Relaxed structures from a DFT study of the Ga vacancy at the Ga core of the 90° Shockley partial in GaSb (F-43m)

They can include metastable forms and reference structures, such as a clean host or a free molecule. Learned potentials proposed many of the starting structures, and made any amorphous part.

The defect in the dipole's cell (Ga287Sb288, charge -3), relaxed in r2SCAN:
575
Lattice="21.2393 -21.3152 0.0118 23.7565 21.3152 -0.032 0 0 17.3492" pbc="T T T"
Sb 22.184 -18.208 0.037
Ga 24.667 -17.31 0.039
Sb 24.531 -14.652 0.027
Sb 16.989 -14.644 0.022
Ga 19.5 -13.755 0.026
Ga 27.007 -13.735 0.027
Sb 11.884 -11.105 0.024
Sb 19.456 -11.09 0.017
Sb 26.947 -11.086 0.008
Ga 21.967 -10.208 0.014
Sb 21.992 -7.546 0.009
Ga 24.501 -6.653 0.004
Ga 31.927 -6.688 0.003
Ga 9.304 -6.628 0.025
Ga 16.982 -6.645 0.004
Sb 9.228 -3.966 0.036
Sb 24.616 -3.992 0
Sb 31.972 -4.04 -0.002
Ga 4.162 -3.104 0.036
Ga 19.648 -3.105 0.002
Ga 27.131 -3.094 -0.011
Sb 19.989 -0.456 -0.001
Sb 41.408 -0.463 -0.011
Ga 22.51 0.457 -0.003
Sb 22.829 3.108 -0.006
Sb 38.369 3.055 0.011
Ga 33.088 3.902 0.021
Ga 25.365 4.004 -0.004
Ga 40.868 4.009 0.006
Ga 17.92 4.076 -0.013
Sb 33.101 6.597 0
Sb 25.489 6.664 -0.004
Ga 28.02 7.535 0.001
Ga 35.636 7.512 -0.006
Ga 20.523 7.575 -0.012
Sb 20.558 10.222 -0.007
Sb 28.058 10.202 0
Ga 15.59 11.042 -0.003
Ga 23.05 11.11 -0.007
Ga 30.579 11.088 0.006
Sb 15.585 13.676 0.025
Sb 23.021 13.764 -0.005
Sb 30.555 13.759 0
Ga 18.049 14.588 -0.022
Ga 25.515 14.655 -0.003
Sb 25.422 17.312 0
Ga 20.412 18.185 -0.01
Ga 34.481 -3.263 0.118
Sb 3.822 -0.446 0.132
Ga 1.289 0.448 0.077
Ga 8.709 0.464 0.119
Sb 8.815 3.155 0.132
Ga 14.886 0.726 0.339
Sb 35.019 -0.682 0.561
Ga 12.572 0.713 1.313
Sb 11.543 3.161 1.864
Sb 13.228 -3.877 2.017
Sb 37.598 -0.643 1.961
Ga 14.041 4.176 1.986
Ga 9.504 7.587 1.98
Sb 30.636 -11.102 2.142
Ga 33.122 -10.267 2.144
Ga 13.175 -6.561 2.104
Ga 15.846 -3.043 2.137
Sb 31.094 -0.477 2.12
Ga 26.31 0.453 2.126
Sb 19.095 3.11 2.146
Ga 7.194 4.039 2.093
Sb 14.283 6.776 2.117
Sb 18.421 -18.196 2.196
Ga 20.915 -17.299 2.199
Sb 20.776 -14.644 2.19
Sb 28.262 -14.627 2.168
Ga 15.667 -13.804 2.189
Ga 23.271 -13.759 2.184
Sb 15.658 -11.114 2.179
Sb 23.22 -11.101 2.178
Ga 10.625 -10.172 2.197
Ga 18.183 -10.211 2.187
Ga 25.712 -10.203 2.173
Sb 33.112 -7.644 2.159
Sb 10.635 -7.475 2.188
Sb 18.216 -7.536 2.188
Sb 25.727 -7.548 2.17
Ga 35.595 -6.826 2.231
Ga 20.745 -6.658 2.179
Ga 28.221 -6.658 2.158
Sb 5.468 -3.971 2.212
Sb 20.868 -3.993 2.181
Sb 28.317 -4.002 2.161
Ga 38.014 -3.254 2.158
Ga 23.398 -3.091 2.168
Ga 30.819 -3.135 2.177
Ga 7.977 -3.022 2.243
Sb 16.355 -0.418 2.223
Sb 23.738 -0.441 2.158
Ga 18.853 0.452 2.183
Ga 42.536 0.464 2.175
Sb 34.291 3.016 2.241
Sb 4.719 3.11 2.168
Sb 26.634 3.104 2.152
Ga 36.946 3.848 2.165
Ga 29.219 3.945 2.167
Ga 21.603 4.006 2.16
Sb 29.297 6.627 2.161
Sb 36.894 6.561 2.161
Sb 21.739 6.664 2.158
Ga 31.844 7.497 2.189
Ga 16.795 7.552 2.152
Ga 24.246 7.559 2.163
Sb 16.83 10.188 2.167
Sb 24.293 10.22 2.165
Sb 31.868 10.193 2.173
Ga 19.306 11.09 2.163
Ga 26.803 11.11 2.167
Sb 19.278 13.739 2.167
Sb 26.786 13.775 2.17
Ga 21.755 14.636 2.164
Ga 29.297 14.677 2.175
Sb 21.653 17.289 2.163
Ga 24.124 18.192 2.164
Sb 23.8 20.853 2.185
Sb 35.585 -4.208 2.293
Ga 5.137 0.458 2.275
Sb 7.725 -0.355 2.431
Ga 33.572 0.439 2.434
Sb 12.613 -0.362 3.847
Ga 12.062 -2.967 4.225
Sb 15.277 3.122 4.17
Ga 10.65 4.095 4.215
Sb 10.627 6.733 4.224
Ga 24.675 -17.308 4.347
Ga 26.995 -13.774 4.331
Sb 19.457 -11.105 4.349
Sb 26.925 -11.123 4.339
Ga 14.4 -10.169 4.339
Ga 21.967 -10.218 4.344
Ga 29.404 -10.241 4.312
Sb 21.996 -7.557 4.34
Sb 29.39 -7.605 4.329
Sb 14.414 -7.476 4.31
Ga 31.884 -6.804 4.324
Ga 24.499 -6.654 4.335
Sb 31.906 -4.187 4.331
Sb 24.619 -3.997 4.331
Ga 19.615 -3.085 4.342
Ga 27.126 -3.094 4.33
Sb 41.247 -0.462 4.279
Sb 27.447 -0.448 4.335
Ga 38.665 0.433 4.276
Ga 22.508 0.453 4.344
Sb 22.842 3.106 4.317
Sb 38.329 3.086 4.329
Ga 17.805 3.988 4.272
Ga 25.381 4 4.321
Ga 40.855 3.99 4.321
Sb 17.996 6.64 4.318
Sb 25.505 6.666 4.322
Ga 20.492 7.536 4.323
Ga 28.037 7.549 4.325
Ga 35.637 7.499 4.341
Ga 13.098 7.587 4.316
Sb 13.107 10.213 4.322
Sb 20.537 10.194 4.331
Sb 28.084 10.224 4.328
Ga 15.603 11.034 4.347
Ga 23.029 11.093 4.333
Ga 30.61 11.131 4.337
Sb 23.001 13.751 4.337
Sb 30.62 13.821 4.335
Ga 18.04 14.612 4.344
Ga 25.495 14.641 4.335
Sb 25.39 17.298 4.336
Ga 20.404 18.2 4.328
Sb 22.185 -18.202 4.36
Sb 16.983 -14.662 4.354
Sb 24.512 -14.658 4.353
Ga 19.495 -13.77 4.354
Sb 11.886 -11.115 4.359
Ga 16.959 -6.609 4.353
Ga 9.388 -6.511 4.367
Sb 39.203 -4.056 4.37
Sb 17.042 -3.934 4.356
Sb 9.41 -3.803 4.374
Ga 34.346 -3.271 4.437
Ga 4.121 -3.115 4.365
Sb 3.777 -0.453 4.37
Sb 19.956 -0.435 4.399
Ga 15.092 0.448 4.366
Ga 29.996 0.385 4.374
Ga 1.259 0.453 4.363
Sb 30.449 3.041 4.365
Sb 8.182 3.236 4.397
Ga 33.064 3.896 4.43
Sb 33.096 6.591 4.386
Sb 15.593 13.658 4.379
Ga 8.783 0.674 4.722
Sb 33.936 -0.678 4.791
Ga 11.059 0.652 5.712
Sb 31.329 -0.645 6.447
Sb 11.803 3.141 6.369
Ga 14.279 4.012 6.43
Ga 9.438 7.568 6.431
Sb 18.385 -18.207 6.531
Ga 20.889 -17.315 6.527
Sb 20.758 -14.656 6.529
Sb 28.193 -14.608 6.54
Ga 15.718 -13.754 6.524
Ga 23.256 -13.774 6.524
Sb 15.685 -11.082 6.503
Sb 23.204 -11.113 6.518
Sb 30.629 -11.109 6.483
Ga 33.115 -10.251 6.5
Ga 10.626 -10.179 6.53
Ga 18.205 -10.202 6.516
Ga 25.695 -10.215 6.503
Sb 25.708 -7.561 6.506
Sb 33.099 -7.63 6.513
Sb 10.635 -7.482 6.531
Sb 18.233 -7.537 6.504
Ga 35.584 -6.789 6.548
Ga 20.757 -6.659 6.507
Ga 28.201 -6.681 6.498
Ga 13.169 -6.555 6.495
Sb 5.432 -4.009 6.523
Sb 20.874 -4 6.496
Sb 28.28 -4.032 6.505
Sb 13.21 -3.861 6.478
Ga 30.784 -3.233 6.506
Ga 37.944 -3.158 6.53
Ga 7.926 -3.056 6.524
Ga 23.401 -3.101 6.498
Ga 15.801 -3 6.543
Sb 23.723 -0.45 6.499
Sb 37.706 -0.495 6.535
Ga 42.463 0.445 6.489
Ga 26.232 0.468 6.488
Sb 4.598 3.109 6.546
Sb 19.052 3.1 6.454
Sb 26.606 3.113 6.499
Ga 21.581 3.987 6.467
Ga 29.176 3.987 6.504
Ga 37.054 3.983 6.538
Sb 21.733 6.649 6.488
Sb 14.312 6.661 6.467
Sb 29.278 6.655 6.503
Sb 36.962 6.652 6.51
Ga 16.796 7.534 6.497
Ga 24.244 7.541 6.49
Ga 31.823 7.525 6.534
Sb 16.829 10.177 6.519
Sb 24.289 10.203 6.496
Sb 31.861 10.211 6.515
Ga 19.306 11.085 6.503
Ga 26.799 11.088 6.497
Sb 19.276 13.736 6.514
Sb 26.772 13.751 6.498
Ga 29.279 14.646 6.498
Ga 21.749 14.652 6.503
Sb 21.65 17.31 6.507
Ga 24.124 18.209 6.504
Sb 23.792 20.87 6.501
Sb 35.546 -4.168 6.586
Sb 7.343 -0.442 6.637
Ga 4.869 0.448 6.582
Ga 18.643 0.455 6.56
Sb 34.535 3.052 6.567
Ga 7.031 4.076 6.583
Sb 16.041 -0.335 6.707
Ga 35.268 0.475 6.717
Sb 11.073 -0.42 8.209
Sb 14.446 -7.524 8.641
Ga 11.714 -3.01 8.558
Sb 33.916 -0.668 8.634
Sb 27.446 -0.444 8.635
Ga 30.02 0.4 8.558
Ga 22.5 0.457 8.649
Sb 30.45 3.05 8.648
Sb 15.505 3.232 8.637
Ga 10.686 4.094 8.561
Sb 10.644 6.72 8.613
Ga 13.128 7.562 8.64
Sb 13.118 10.191 8.645
Sb 22.129 -18.215 8.716
Ga 24.597 -17.315 8.721
Sb 16.99 -14.651 8.701
Sb 24.496 -14.661 8.702
Ga 19.5 -13.762 8.706
Ga 26.958 -13.727 8.695
Sb 11.883 -11.112 8.703
Sb 19.456 -11.096 8.694
Sb 26.909 -11.092 8.684
Ga 14.408 -10.204 8.674
Ga 21.966 -10.215 8.691
Ga 29.399 -10.242 8.656
Sb 21.986 -7.553 8.685
Sb 29.385 -7.607 8.667
Ga 31.872 -6.789 8.688
Ga 24.492 -6.66 8.68
Ga 9.304 -6.628 8.701
Ga 16.982 -6.645 8.674
Sb 31.913 -4.177 8.688
Sb 9.216 -3.965 8.707
Sb 17.096 -3.98 8.661
Sb 24.601 -3.999 8.676
Sb 39.175 -4.036 8.704
Ga 34.358 -3.249 8.747
Ga 4.152 -3.106 8.708
Ga 19.647 -3.104 8.668
Ga 27.106 -3.089 8.668
Sb 19.985 -0.453 8.657
Sb 41.322 -0.457 8.697
Ga 1.25 0.443 8.731
Sb 8.274 3.108 8.702
Sb 22.807 3.108 8.653
Sb 38.366 3.051 8.696
Ga 33.077 3.849 8.708
Ga 25.349 4.002 8.66
Ga 40.867 4.001 8.69
Ga 17.976 4.06 8.653
Sb 33.102 6.561 8.682
Sb 18.051 6.694 8.665
Sb 25.485 6.662 8.667
Ga 28.016 7.536 8.674
Ga 35.63 7.502 8.679
Ga 20.533 7.572 8.662
Sb 20.563 10.22 8.669
Sb 28.057 10.203 8.673
Ga 15.597 11.069 8.685
Ga 23.051 11.111 8.665
Ga 30.579 11.086 8.687
Sb 15.567 13.707 8.719
Sb 23.018 13.766 8.667
Sb 30.554 13.758 8.677
Ga 18.028 14.633 8.676
Ga 25.511 14.656 8.668
Sb 25.413 17.313 8.669
Ga 20.388 18.2 8.677
Sb 3.787 -0.451 8.796
Ga 8.607 0.429 8.774
Ga 38.777 0.384 8.801
Ga 14.94 0.672 8.992
Ga 12.664 0.664 10.002
Sb 13.228 -3.87 10.682
Sb 11.879 3.147 10.686
Sb 28.208 -14.613 10.845
Sb 30.635 -11.098 10.823
Ga 33.136 -10.281 10.835
Sb 33.121 -7.659 10.834
Ga 28.205 -6.674 10.838
Ga 13.175 -6.557 10.771
Sb 28.292 -4.02 10.831
Ga 23.381 -3.093 10.842
Ga 30.785 -3.145 10.828
Ga 15.853 -3.043 10.813
Sb 31.076 -0.491 10.803
Sb 37.335 -0.476 10.843
Sb 23.67 -0.438 10.842
Ga 26.21 0.463 10.8
Ga 42.549 0.458 10.845
Sb 19.107 3.106 10.841
Sb 26.607 3.107 10.826
Ga 21.608 4.002 10.839
Ga 29.196 3.958 10.83
Ga 7.049 4.068 10.841
Ga 14.278 4.149 10.773
Sb 29.288 6.634 10.837
Sb 36.899 6.556 10.843
Sb 21.744 6.659 10.835
Sb 14.339 6.76 10.835
Ga 9.443 7.588 10.8
Ga 16.83 7.569 10.836
Ga 24.247 7.559 10.837
Sb 16.844 10.204 10.846
Sb 24.295 10.22 10.838
Sb 31.869 10.182 10.85
Ga 19.318 11.103 10.837
Ga 26.803 11.113 10.84
Sb 19.283 13.75 10.838
Sb 26.785 13.777 10.841
Ga 21.76 14.646 10.837
Ga 29.295 14.68 10.849
Sb 21.658 17.297 10.834
Ga 24.128 18.197 10.839
Sb 18.426 -18.2 10.889
Ga 20.922 -17.302 10.907
Sb 20.776 -14.648 10.876
Ga 15.669 -13.804 10.868
Ga 23.271 -13.767 10.877
Sb 15.66 -11.115 10.852
Sb 23.213 -11.108 10.861
Ga 10.623 -10.172 10.873
Ga 18.183 -10.211 10.862
Ga 25.702 -10.21 10.865
Sb 25.712 -7.556 10.851
Sb 10.635 -7.472 10.864
Sb 18.212 -7.535 10.863
Ga 20.74 -6.658 10.854
Ga 35.565 -6.704 10.894
Sb 35.565 -4.065 10.936
Sb 5.461 -3.969 10.886
Sb 20.854 -3.992 10.856
Ga 7.969 -3.022 10.921
Ga 37.991 -3.034 10.865
Sb 16.401 -0.427 10.903
Ga 18.887 0.448 10.865
Ga 5.102 0.456 10.945
Sb 34.333 2.96 10.911
Sb 4.621 3.1 10.875
Ga 36.971 3.845 10.86
Ga 31.845 7.479 10.862
Sb 23.813 20.858 10.861
Sb 7.684 -0.361 11.107
Ga 33.678 0.345 11.062
Sb 12.667 -0.389 12.521
Ga 38.818 0.402 12.821
Ga 12.081 -2.974 12.904
Ga 29.851 0.418 12.926
Sb 15.365 3.107 12.949
Ga 10.734 4.064 12.937
Sb 16.994 -14.653 13.032
Sb 24.525 -14.663 13.05
Ga 19.501 -13.762 13.038
Sb 11.883 -11.12 13.034
Sb 19.458 -11.1 13.027
Sb 26.928 -11.129 13.027
Ga 29.409 -10.255 13.009
Ga 14.397 -10.173 13.009
Ga 21.966 -10.216 13.027
Sb 21.99 -7.556 13.018
Sb 29.386 -7.621 13.002
Sb 14.412 -7.48 12.978
Ga 31.88 -6.829 12.992
Ga 24.492 -6.657 13.017
Ga 16.955 -6.61 13.03
Ga 9.39 -6.496 13.042
Sb 31.879 -4.218 12.976
Sb 24.601 -4 13.008
Sb 39.206 -4.035 13.003
Sb 17.038 -3.935 13.038
Ga 4.13 -3.105 13.049
Ga 19.61 -3.084 13.023
Ga 27.107 -3.108 12.997
Sb 27.354 -0.453 12.991
Sb 41.354 -0.456 13.001
Ga 1.287 0.457 13.041
Ga 22.49 0.459 13.047
Sb 30.429 3.039 13.019
Sb 22.836 3.109 13.007
Sb 38.366 3.056 13.013
Sb 8.243 3.228 13.027
Ga 17.858 3.985 13.007
Ga 25.37 4.008 12.998
Ga 40.86 4.002 13.006
Sb 18.009 6.64 13.005
Sb 10.649 6.711 12.958
Sb 25.502 6.673 13.001
Ga 20.5 7.536 13.003
Ga 35.633 7.492 13.012
Ga 13.113 7.591 13.011
Ga 28.032 7.559 12.999
Sb 13.117 10.218 13.01
Sb 20.547 10.191 13.001
Sb 28.084 10.234 13.003
Ga 15.602 11.072 13.01
Ga 23.037 11.095 13.007
Ga 30.612 11.137 13.007
Sb 15.585 13.706 13.021
Sb 23.01 13.753 13.006
Sb 30.624 13.828 13.007
Ga 18.042 14.636 13.006
Ga 25.502 14.646 13.008
Sb 25.401 17.303 13.008
Ga 20.416 18.202 13.005
Sb 22.218 -18.199 13.079
Ga 24.723 -17.311 13.11
Ga 27.006 -13.78 13.051
Sb 9.416 -3.784 13.053
Ga 34.298 -3.278 13.134
Sb 3.801 -0.441 13.069
Sb 19.948 -0.434 13.102
Ga 15.14 0.433 13.05
Ga 33.078 3.842 13.082
Sb 33.098 6.555 13.058
Ga 8.841 0.657 13.357
Sb 33.86 -0.685 13.605
Ga 11.135 0.756 14.323
Sb 31.215 -0.646 14.92
Ga 30.767 -3.241 15.131
Sb 37.775 -0.467 15.083
Ga 14.11 3.984 15.101
Sb 18.402 -18.204 15.212
Ga 20.9 -17.31 15.222
Sb 20.77 -14.651 15.21
Sb 28.277 -14.602 15.231
Ga 15.714 -13.752 15.194
Ga 23.268 -13.769 15.213
Sb 15.68 -11.08 15.177
Sb 23.21 -11.11 15.197
Sb 30.657 -11.11 15.168
Ga 10.624 -10.176 15.2
Ga 18.201 -10.2 15.191
Ga 25.703 -10.219 15.191
Ga 33.123 -10.217 15.183
Sb 25.711 -7.565 15.183
Sb 33.118 -7.597 15.184
Sb 10.635 -7.48 15.204
Sb 18.23 -7.536 15.182
Ga 35.607 -6.775 15.217
Ga 20.754 -6.657 15.185
Ga 28.205 -6.692 15.171
Ga 13.173 -6.568 15.166
Sb 35.584 -4.15 15.249
Sb 5.453 -3.989 15.201
Sb 20.871 -3.999 15.177
Sb 28.271 -4.048 15.169
Sb 13.219 -3.883 15.154
Ga 23.398 -3.099 15.179
Ga 37.983 -3.134 15.167
Ga 7.948 -3.017 15.215
Ga 15.8 -2.999 15.229
Sb 23.722 -0.448 15.194
Ga 26.23 0.476 15.177
Ga 42.573 0.46 15.159
Sb 19.075 3.099 15.179
Sb 26.605 3.12 15.173
Sb 11.584 3.208 15.247
Ga 21.595 3.991 15.172
Ga 29.17 3.993 15.159
Ga 37.067 3.971 15.189
Sb 14.283 6.644 15.167
Sb 36.961 6.643 15.18
Sb 21.737 6.654 15.172
Sb 29.277 6.661 15.174
Ga 16.765 7.529 15.162
Ga 24.246 7.548 15.171
Ga 31.823 7.526 15.19
Ga 9.542 7.564 15.235
Sb 16.822 10.176 15.174
Sb 24.293 10.21 15.173
Sb 31.86 10.211 15.182
Ga 19.305 11.072 15.166
Ga 26.803 11.098 15.174
Sb 19.287 13.72 15.16
Sb 26.781 13.763 15.174
Ga 21.759 14.642 15.175
Ga 29.289 14.662 15.171
Sb 21.668 17.297 15.172
Ga 24.14 18.203 15.182
Sb 23.863 20.87 15.193
Sb 7.404 -0.388 15.329
Ga 4.919 0.47 15.276
Ga 18.633 0.456 15.262
Sb 34.541 3.039 15.265
Sb 4.799 3.137 15.282
Ga 7.324 4.085 15.34
Sb 16.028 -0.335 15.416
Ga 35.313 0.464 15.491
Sb 11.116 -0.468 16.813
Ga 11.734 -3.03 17.237
Ga 30.125 0.44 17.209
Ga 14.409 -10.201 17.349
Ga 29.437 -10.199 17.328
Sb 29.435 -7.553 17.34
Sb 14.445 -7.523 17.319
Sb 39.213 -4.087 17.318
Sb 17.097 -3.983 17.342
Sb 27.536 -0.451 17.269
Ga 38.909 0.416 17.274
Sb 30.474 3.085 17.301
Sb 15.427 3.273 17.289
Sb 10.652 6.375 17.301
Sb 18.034 6.705 17.332
Ga 12.987 7.562 17.291
Sb 13.105 10.19 17.314
